compound & symmetry & system & method & HSE06+MBD lattice energy [kJ/mol] \\
\hline
C4O2S4 & P21/c & scheme: MBD, parts: molecules & HSE06+MBD (on r2SCAN+rVV10's structures) & 73.9 \\